Hg2MnF8 (C2/m)
functional: r²SCAN+U shifted to the HSE06 gap
direct absorption onset at α = 1 μm⁻¹: 3.72 eV
theoretical energy difference ΔE (absorption onset minus band gap): 0.07 eV
direct absorption onset at α = 10 μm⁻¹: 4.68 eV
α_dir(589 nm): 0.00 per μm
ideal solar cell efficiency for a 0.5 μm thick absorber with direct absorption only: 0.4 %

Ir₂ZnGe (No. 123)
functional: r²SCAN
n(Ge 4p) per atom summed over filled states: 2.7
mean energy of the filled germanium 4p states measured from the Fermi level: -6.03 eV

BiTe₂Br₄ (No. 2)
functional: r²SCAN+rVV10
elastic modulus c45: -0.4 GPa
elastic modulus c46: -0.3 GPa
elastic modulus c56: 1.8 GPa

NaMgAlCl₆ (No. 163)
functional: r²SCAN shifted to the HSE06 gap
long-wavelength refractive index: 1.69
electronic dielectric constant: 2.87
n at 589 nm: 1.72
static electronic birefringence: 0.014
double refraction for 589 nm light: 0.015
Abbe number Vd: 50

Nb₁₀C₇ (No. 12)
functional: r²SCAN
elastic modulus c44: 141 GPa
elastic modulus c55: 150 GPa
elastic modulus c66: 146 GPa
elastic modulus c15: -10.1 GPa
elastic modulus c25: 36.3 GPa
elastic modulus c35: 16.4 GPa

Sc₅Co₄Ir (No. 123)
functional: r²SCAN
net spin moment: 0.00 Bohr magnetons per atom

Y₃AuC (No. 62)
functional: r²SCAN
intraband plasma frequency: 1.68 eV
vF,rms: 1.80 ×10⁵ m/s
ρλ: 34.6 ×10⁻¹⁶ Ω m²
ħω_p,min: 1.37 eV
maximum plasma energy ħω_p: 1.91 eV
resistivity scaling figure of merit ρλ for the best axis: 29.5 ×10⁻¹⁶ Ω m²

C₁₂H₈F₁₂I₂N₂ (No. 2)
functional: r²SCAN+rVV10
N-site Vzz: -7.29 ×10²¹ V/m²
N-site field-gradient asymmetry parameter: 0.07
unsigned quadrupole coupling constant (QCC) of N: 3.60 MHz
highest N NQR frequency: 2.77 MHz
I-site Vzz: 124 ×10²¹ V/m²
I-site field-gradient asymmetry parameter: 0.01